Calculated properties

Q: What does r2SCAN+rVV10 give for the reaction [C4H9O3P]H* + RuCp2 → [C4H9O3P]Ru(C5H5)* + CpH (RuCp2 = bis(cyclopentadienyl)ruthenium) at a full inhibitor layer of butylphosphonic acid (bound by BuPO3H2 + OH* → PC4H10O3* + H2O; 0.7 per nm²) on methylated amorphous SiO₂ with 2.8 Si-CH₃/nm² and 1.4 OH/nm² (model of SiOCH) (1.45 nm² cell) (remark: one patch of a glass that a learned potential made; the slab may have a lower form)?
A: The H–C distance between the reacting atoms in the transition state is 1.38 angstrom, the Ru–O distance between the reacting atoms in the transition state is 2.21 angstrom, the O–H distance between the reacting atoms in the transition state is 1.21 angstrom, the reacting Ru-C distance at the transition state, shortest of 5 is 2.13 angstrom and the maximum reacting Ru-C separation at the transition state among 5 is 3.08 angstrom.